1. Ca1 O3 S1 in P21/c: r2SCAN shifted to the HSE06 gap refractive index for 589 nm light polarised at an angle of 7° to the a-axis 1.70, refractive index for 589 nm light polarised parallel to the b-axis 1.78, refractive index at 589 nm nearly normal to the ab plane 1.81
2. AlOF in Pmmn: r2SCAN+rVV10 shifted to the HSE06 gap RI at 589 nm (along a) 1.55, refractive index for 589 nm light polarised parallel to the b-axis 1.54, n_c(589 nm) 1.52
3. Fe1 Ge1 O4 Zn1 in P4122: r2SCAN+U shifted to the HSE06 gap ordinary-ray index of refraction at a wavelength of 589 nm 2.02, n_c(589 nm) 2.01
4. Co4(C2O4)(PO4)2·2H2O in P21/c: r2SCAN+U+rVV10 shifted to the HSE06 gap refractive index for 589 nm light polarised at an angle of 6° to the a-axis 1.70, refractive index for 589 nm light polarised parallel to the b-axis 1.72, refractive index at 589 nm nearly normal to the ab plane 1.79
5. Mg1 O4 Tl2 in Imma: r2SCAN shifted to the HSE06 gap RI at 589 nm (along a) 2.39, refractive index for 589 nm light polarised parallel to the b-axis 2.62, n_c(589 nm) 2.57
6. C-type CrP3O9 in Cc: r2SCAN+U shifted to the HSE06 gap refractive index for 589 nm light polarised parallel to the b-axis 1.65, refractive index for 589 nm light polarised at an angle of 53° to the a-axis 1.66, principal index of refraction at λ = 589 nm with vibration direction 16° from c 1.68
7. Ba5 Ga2 Se8 in Cmce: r2SCAN+rVV10 shifted to the HSE06 gap RI at 589 nm (along a) 2.56, refractive index for 589 nm light polarised parallel to the b-axis 2.50, n_c(589 nm) 2.53
8. N1 Na2 O2 P1 in Cmc21: r2SCAN shifted to the HSE06 gap RI at 589 nm (along a) 1.59, refractive index for 589 nm light polarised parallel to the b-axis 1.62, n_c(589 nm) 1.64
9. LiBaPuTe3 in Cmcm: r2SCAN+rVV10 shifted to the HSE06 gap RI at 589 nm (along a) 2.86, refractive index for 589 nm light polarised parallel to the b-axis 2.64, n_c(589 nm) 2.69
10. Ga1 La3 Se6 in Cmc21: r2SCAN+rVV10 shifted to the HSE06 gap RI at 589 nm (along a) 2.78, refractive index for 589 nm light polarised parallel to the b-axis 2.73, n_c(589 nm) 2.81
11. Cs1 Cu1 Se3 Th1 in Cmcm: r2SCAN+rVV10 shifted to the HSE06 gap RI at 589 nm (along a) 2.63, refractive index for 589 nm light polarised parallel to the b-axis 2.38, n_c(589 nm) 2.66
12. In1 S2 Sc1 in P63/mmc: r2SCAN shifted to the HSE06 gap ordinary-ray index of refraction at a wavelength of 589 nm 3.36, n_c(589 nm) 3.43